Simulation summary

DFT (r2SCAN) run on Ba3PtO6 (C2/m, No. 12) finished: saturation magnetic polarisation J_s = 0.14 T, spin polarisation at the Fermi level = -100 %
r²SCAN+rVV10 run on La3BiAs (Pnma, No. 62) finished: saturation magnetic polarisation J_s = 0.067 T, spin polarisation at the Fermi level = -12 %
DFT (r2SCAN) run on Sr5ZnGa2 (I4/mcm, No. 140) finished: saturation magnetic polarisation J_s = 0.018 T, spin polarisation at the Fermi level = -19 %
DFT (r2SCAN) run on LaCoNiH6 (P-6m2) finished: saturation magnetic polarisation J_s = 0.19 T, spin polarisation at the Fermi level = -51 %
DFT (r2SCAN) run on CaAl3(BO3)4 (R32, No. 155) finished: saturation magnetic polarisation J_s = 0.064 T
DFT (r2SCAN) run on TiCu2Au3 (P4/mmm, No. 123) finished: saturation magnetic polarisation J_s = 0.12 T, spin polarisation at the Fermi level = 30 %
DFT (r2SCAN) run on PaUS4 (I41/amd, No. 141) finished: saturation magnetic polarisation J_s = 0.25 T, spin polarisation at the Fermi level = 100 %
DFT (r2SCAN) run on Y2MgFe2 (P4/mbm) finished: saturation magnetic polarisation J_s = 0.39 T, spin polarisation at the Fermi level = -11 %
DFT (r2SCAN) run on MnPt5Ag2 (I4/mmm, No. 139) finished: saturation magnetic polarisation J_s = 0.50 T, spin polarisation at the Fermi level = -12 %
DFT (r2SCAN) run on Ba3Th2PuN6 (C2/m, No. 12) finished: saturation magnetic polarisation J_s = 0.20 T
DFT (r2SCAN) run on La2CeAu2Zn2Si4 (Immm, No. 71) finished: saturation magnetic polarisation J_s = 0.057 T, spin polarisation at the Fermi level = 5 %
DFT (r2SCAN) run on FeNi5Pt6 (Immm, No. 71) finished: saturation magnetic polarisation J_s = 0.75 T, spin polarisation at the Fermi level = -64 %
r²SCAN+U run on Cu3TiF8 (C222, No. 21) finished: saturation magnetic polarisation J_s = 0.070 T, spin polarisation at the Fermi level = -100 %
DFT (r2SCAN) run on FeNi6Cu (P4/mmm, No. 123) finished: saturation magnetic polarisation J_s = 0.92 T, spin polarisation at the Fermi level = -60 %
r²SCAN+U run on YNi3Co4O12 (Im-3, No. 204) finished: saturation magnetic polarisation J_s = 0.065 T
r²SCAN+U run on BiCr2WO8 (Cmmm, No. 65) finished: saturation magnetic polarisation J_s = 0.022 T, spin polarisation at the Fermi level = -1 %
r²SCAN+U+rVV10 run on NaPbCu2Cl6 (P1) finished: saturation magnetic polarisation J_s = 0.052 T, spin polarisation at the Fermi level = -100 %
DFT (r2SCAN) run on Mo2NiPt (Pmm2, No. 25) finished: saturation magnetic polarisation J_s = 0.057 T, spin polarisation at the Fermi level = -7 %
r²SCAN+rVV10 run on La6CuSb2 (P-62m, No. 189) finished: saturation magnetic polarisation J_s = 0.11 T, spin polarisation at the Fermi level = 46 %
DFT (r2SCAN) run on CsMn5S8 (P1, No. 1) finished: saturation magnetic polarisation J_s = 0.16 T
r²SCAN+U run on LiCr2AsO6 (R3, No. 146) finished: saturation magnetic polarisation J_s = 0.73 T
r²SCAN+rVV10 run on K2PbPuCl8 (Pmmm, No. 47) finished: saturation magnetic polarisation J_s = 0.14 T
DFT (r2SCAN) run on Ca3RuO6 (P21/c, No. 14) finished: saturation magnetic polarisation J_s = 0.18 T, spin polarisation at the Fermi level = 100 %
r²SCAN+U run on Ba7Cr(BO3)6 (P-1, No. 2) finished: saturation magnetic polarisation J_s = 0.050 T